Simulation summary

Sc2AlN3 (P-3m1), -1.5% biaxial strain in the (0001) plane; MACE-MPA-0 (machine-learned potential); volume per atom: 10.2 Å³ per atom
YNaO2 (C2/m); DFT-r2SCAN; mean Na-site bond distance (CN = 2): 2.519 Å
hexagonal Ge2Hf3SiZr3 (P-62m); DFT-HSE06; calculated VBM–CBM gap: 0.00 eV
PdAuZn (I4mm); r²SCAN+rVV10; volume per atom: 15.0 Å³ per atom
tetragonal Al6IrLa (P4/mmm); PET-MAD-S 1.6 (machine-learned potential); Hill shear modulus: 57.62 GPa; VRH Young's modulus: 143.6 GPa; second-order elastic constant C11: 176.6 GPa; second-order elastic constant C12: 39.95 GPa; second-order elastic constant C13: 63.38 GPa; second-order elastic constant C33: 160.8 GPa
orthorhombic AlIn3P3Sb (Pmm2); DFT-r2SCAN; formation energy from the elements: -0.37 eV per atom
tetragonal FLaO; DFT-HSE06; calculated VBM–CBM gap: 6.39 eV
trigonal HgMg3S2Te2 (P3m1); SevenNet-l3i5 (machine-learned potential); B0: 40 GPa
cubic Nb3W5 (Im-3m); vdW-DF2; lowest zone-center optical phonon frequency (negative if imaginary): 124.7 1/cm
MgSiO3 post-perovskite (Cmcm), -2% uniaxial strain along [010]; PET-OMat-S+D3(BJ) (machine-learned potential); E(ε) − E(0): 3.926 meV per atom; axial stress under uniaxial loading (tensile positive): -7.712 GPa
rhombohedral ordered ScTe0.5Se0.5 (R3m); PBEsol+SOC (remark: doubtful: it includes the strain energy of another functional's geometry); formation energy from the elements: -1.45 eV per atom
gamma′-AlNi3, (001) plane strained biaxially by +1.6%; AM05 (remark: without LO-TO splitting); highest optical phonon frequency at Γ: 347 1/cm